Task: estimate the r²SCAN molecular dynamics result for the recoil ejection of SiF2(NH2)(NH3) from the surface of reconstructed NH$_2$,NH-terminated amorphous Si$_3$N$_4$ after addition of HF at 6.9 per nm² (kick along the outward normal to the group fragment of 1 Si, 2 F, 2 N and 5 H as a whole, which has 1 Si-N bond to the surface and whose Si lies 1.24 Å below the highest atom, 1.16 nm² cell at 0 K) (remark: not checked against measurements; may be off, as the trajectory didn't conserve energy well; a learned potential made the glass; it's so stretched that it may come apart).
Answer: estimated residual outward kinetic energy of SiF$_2$(NH$_2$)$_2$(NH$_3$) after escape, for a recoil energy of 7.98 eV 0.06 eV